First-principles data

| compound | case | functional | remark | result |
|---|---|---|---|---|
| amorphous HfO$_{2}$ on single-layer WSe$_{2}$ | W atom (bonded to 1 H at 1.86 Å and 5 Se at 2.47 to 2.57 Å; bonded to the added H; 3.2 Å into the monolayer WSe2 from the other interface) at a Se vacancy with added 2 H (charge 0; 2.0 Å into the monolayer WSe2 from the interface) in a stack | r2SCAN ΔSCF on HSE06+D3(BJ) geometries | atoms' shifts narrowly missed their lab check; one small model of the interface | W 4f core-level shift relative to the same atom in the defect-free structure 0.09 eV |
| 2H-moly disulfide | W–vacancy complex (W$_{Mo}$–V$_{S}$), 2H polytype, at the measured lattice, charge 0, atom: W with 5 S at 2.36 to 2.39 Å, part of the defect | PBEsol ΔSCF on r2SCAN geometries | such values missed their lab check, which had only other elements | W 4f core-level shift with respect to W_Mo in the 0 charge state -0.11 eV |
| amorphous HfO$_{2}$ on single-layer WS$_{2}$ | W atom (bonded to 5 S at 2.37 to 2.42 Å; 2.4 Å from the defect's centre; 3.0 Å into the monolayer WS2 from the other interface) at an S vacancy (charge -1; spin moment 1 μB; 1.5 Å into the monolayer WS2 from the interface) in a stack | PBEsol ΔSCF on HSE06+D3(BJ) geometries | atoms' shifts narrowly missed their lab check; one small model of the interface; the mean of any spin-split line | tungsten 4f binding-energy shift relative to the mean line inside defect-free monolayer WS$_{2}$ -0.79 eV |